MoWSSe3 (P3m1), (0001) in-plane biaxial strain of -2.25%, no out-of-plane cell relaxation by GFN1-xTB (tight binding) => hole effective mass (harmonic mean over directions) 0.877 m₀, strain energy 11.50 meV atom⁻¹, mean in-plane stress (negative in compression) -4.572 GPa